Computed values

| crystal | space group | case | method | remark | result |
|---|---|---|---|---|---|
| PdNi2Ga | P4/mmm | - | LDA | - | total magnetic moment per atom 0.1 μ_B/atom |
| WZnAl2 | I-4m2 | +2% biaxial (001) strain at constant perpendicular cell length | PET-OMat-S (machine-learned potential) | - | lowest q = 0 optical phonon frequency ν_opt (minus sign if imaginary) 127.2 1/cm |
| Ti3Zn2Ga | P-3m1 | - | BEEF-vdW | - | D(E) averaged from about 0.2 eV below to about 0.2 eV above EF 0.937 states/eV per atom |
| K2CdGeS4 | I-4 | - | MACE-MPA-0 (machine-learned potential) | - | volume per atom 28 Å3/atom |
| GeHfN2O | Cm | - | r²SCAN | - | volume per atom 17 Å3/atom |
| CrSnO2 | P63/mmc | +1.5% biaxial (11-20) strain at constant perpendicular cell length | PET-OMat-S (machine-learned potential) | - | lowest q = 0 optical phonon frequency ν_opt (minus sign if imaginary) 40.04 1/cm |
| BaLaPd2Sb2 | P-3m1 | - | GGA-PBEsol | without LO-TO splitting | highest Γ-point phonon frequency 191 1/cm |
| VWSe2Te2 | P3m1 | - | r²SCAN+rVV10 | - | D_calc 7.747 g cm⁻³; nearest-neighbor distance averaged over all atoms 2.581 Å; lattice parameter a 3.443 Å; lattice parameter c 13.53 Å; mean distance between the vanadium site and the 6 closest atoms 2.592 Å |